Calculations on a surface Ta atom (bonded to 10 Ta, and to B of the adsorbate; level with the adsorbate-free surface's top heavy atom) beside the adsorbed product of the step BH3 → BH2* + H* on bare Ta(110) (coverage 0.81 per nm²) with r²SCAN on r²SCAN+rVV10 geometries (remark: the product may have lower forms) yield a ground-state q_Bader(Ta) of 0.13 e and a Ta Bader charge (core-hole state, incl. hole charge) of -0.58 e.